First-principles data

a W vacancy near the interface of amorphous HfO2 on monolayer WS2 (3.1 Å into the monolayer WS2 from interface 2, at a site bonded to 6 S) was studied in TASK (remark: one site in one model; a metastable level in HSE06; not converged with the cell's size; the same calculation in HSE06 missed its lab check), where its +2/0 transition energy above the valence-band top of single-layer WS2 equals 0.44 eV.